DFT results

PBE predicts that triclinic ordered LaB2O4Br0.5Cl0.5 (#1) (remark: doubtful: it includes the strain energy of another functional's geometry) has an energy of mixing from LaB2O4Cl and LaB2O4Br in the P-1 structure of 1.502 meV/atom.